With PBEsol, we obtain for a (11-20)-oriented surface of GaAlAs2 (space group P3m1, No. 156) (10.0 Å film) a mean nearest-neighbor separation of 2.441 Å, a distance between the top and bottom atomic planes of the slab of 8.436 Å and a minimum interatomic distance of 2.406 Å. Calculations on a 2D sheet of HfPtS4 with PW91 yield a VBM depth below vacuum of 6.1 eV. Calculations on a (100)-oriented surface of SiGe (space group Iba2, No. 45) (10.2 Å film, hydrogen-capped) with PBEsol yield an electron affinity of 4.0 eV. With r2SCAN, we obtain for the (010) surface of Ta2NbN3 (space group Imm2) (4.5 Å film) (remark: doubtful: it includes the strain energy of another functional's geometry) a surface energy of 3.4 J/m². With SCAN, we obtain for a neutral magnesium vacancy in MgO (32-atom cell) a net spin magnetisation per cell of 2 μB and a largest on-site spin moment of 0.173 μB. With PBE, we obtain for a (11-20)-oriented surface of ferroelectric LiNbO3 (7.8 Å film) an electron affinity of 4.1 eV. As measured, LiNbO3 (R3c) has an electron affinity of 1.5 eV. Calculations on the (100) surface of InGaP2 (space group Pmn21) (8.0 Å film) with PET-OMat-S+D3(BJ) (machine-learned potential) yield a surface energy of 0.9 J/m². Calculations on a (100)-oriented surface of Pt3Ni4 (space group C2/m, No. 12) (10.7 Å film) with PBE yield a D(E) averaged from about 0.2 eV below to about 0.2 eV above EF of 1.654 states/eV per atom, a spin polarisation near the Fermi level of -66.66 % and a largest on-site spin moment of 0.849 μB. With PBEsol+D3, we obtain for a 2D sheet of Cu3Bi2 (space group P-3m1, No. 164) (3 layers) (remark: doubtful) a D(E) averaged from about 0.2 eV below to about 0.2 eV above EF of 0.409 states/eV per atom. Calculations on a (110)-oriented surface of CrFeCoSi (space group F-43m, No. 216) (8.0 Å film) with revPBE (remark: doubtful) yield a D(E) averaged from about 0.2 eV below to about 0.2 eV above EF of 0.898 states/eV per atom, a spin polarisation near the Fermi level of 6.29 % and a largest on-site spin moment of 2.577 μB. With HSE06@PBE, we obtain for a (010)-oriented surface of monoclinic KO3Cl (8.4 Å film) an electron affinity of 1.0 eV. With PET-OMat-S (machine-learned potential), we obtain for a neutral iridium vacancy in LiIrAl2 (space group Fm-3m, No. 225) (32-atom cell, from the pure elements) a ΔEf of 3.1 eV. With PBEsol, we obtain for a gallium-for-silicon substitution (site 3 of 4) in SiO2 (space group C2, No. 5) (12.5% Ga) a net spin magnetisation per cell of 1 μB and a largest on-site spin moment of 0.154 μB. With LDA, we obtain for a sheet of In3Ga3Se4Te2 (space group Cm) (1 layer) a computed direct gap Eg,dir of 1.622 eV. Calculations on V2AlC MAX phase with MS2 yield a D(E) averaged from about 0.4 eV below to about 0.4 eV above EF of 0.548 states/eV per atom. With PW91, we obtain for a (101)-oriented surface of CuO (space group P42/mmc, No. 131) (10.3 Å film) an electron work function of 5.6 eV. Experiment gives CuO (C2/c) a work function of 5.34 eV (photoemission). With AM05, we obtain for L12-ordered Au3Ag (remark: doubtful: it includes the strain energy of another functional's geometry) a formation enthalpy of 0.0 eV per atom. Calculations on a gallium-for-silicon substitution (3-fold site) in SiC (space group C2/m, No. 12) (1 in 36) with AM05 yield a computed HOMO-LUMO energy gap ΔEHL of 0.000 eV. With LDA, we obtain for AlBSb2 (space group R3m, No. 160) a D(E) averaged from about 0.4 eV below to about 0.4 eV above EF of 0.081 states/eV per atom. With PBE0@PBE, we obtain for a (11-20)-oriented surface of InAl2P2As (space group P3m1, No. 156) (6.0 Å film) an electron affinity of 4.4 eV. With LDA, we obtain for a (110)-oriented surface of TaNbRu2 (space group P4/mmm, No. 123) (4.3 Å film) a D(E) averaged from about 0.2 eV below to about 0.2 eV above EF of 0.984 states/eV per atom. With PBE, we obtain for a neutral titanium vacancy in Hf2TiCN2 (space group P3m1, No. 156) (24-atom cell) a D(E) averaged from about 0.4 eV below to about 0.4 eV above EF of 0.158 states/eV per atom. With HSE06@PBE, we obtain for a (001)-oriented surface of ZnWO4 (space group P2/c, No. 13) (7.5 Å film) an electron affinity of 4.3 eV. With revPBE, we obtain for a (11-20)-oriented surface of Ge3C (space group P-6m2, No. 187) (3.6 Å film) (remark: doubtful) a D(E) averaged from about 0.2 eV below to about 0.2 eV above EF of 0.387 states/eV per atom. Calculations on a (110)-oriented surface of HfTi2N2O (space group I4mm, No. 107) (8.7 Å film) with SevenNet-0 (machine-learned potential) yield a surface energy of 1.2 J/m². With PET-OMat-S (machine-learned potential), we obtain for an antimony-for-germanium substitution (site 3 of 5) in Sn3Si3CGe5 (space group P3m1, No. 156) (1 in 15) a substitution energy of 0.7 eV. With PBEsol, we obtain for the (100) surface of MgZnO2 (space group Pmn21) (9.8 Å film) an electron affinity of 3.7 eV. With PET-OMAD-S (machine-learned potential), we obtain for Ga2AlPAs2 (space group P3m1, No. 156) an elastic tensor component C44 of 33.07 GPa. With PBEsol, we obtain for a phosphorus-for-selenium substitution (site 2 of 4) in Cd3Hg3S2Se4 (space group P3m1, No. 156) (1 in 12) (remark: doubtful: the moment doesn't fit the electron count, so bands are partly filled on this k-mesh) a computed HOMO-LUMO energy gap ΔEHL of 0.000 eV. Calculations on SnSiO4 (space group P21, No. 4) with SevenNet-0+D3(BJ) (machine-learned potential) (remark: doubtful: it relaxed to a cell whose proportions differ from the given one's by over 8%) yield a formation enthalpy of -2.1 eV per atom. With PBE, we obtain for SnGe2 (space group P-3m1, No. 164) (remark: doubtful) a D(E) averaged from about 0.4 eV below to about 0.4 eV above EF of 0.153 states/eV per atom. Calculations on a (010)-oriented surface of Al4PAs3 (space group Cm, No. 8) (7.9 Å film) with r2SCAN yield a mean nearest-neighbor separation of 2.380 Å, a distance between the top and bottom atomic planes of the slab of 6.464 Å and a minimum interatomic distance of 2.297 Å.